DFT results

formula; system; method; remark; initial-state ΔBE(In 1s) vs. the In mean in the defect-free film [eV]
InGaZnO₄ quenched into the amorphous state at 270 K ps⁻¹; "In atom (neighbours O at 2.04, 2.10, 2.15, 2.19 and 2.27 Å; nearest metal Ga at 3.21 Å), quenched structure 3, no defects"; r2SCAN; "not checked against measurements; a learned potential made the glass"; 0.49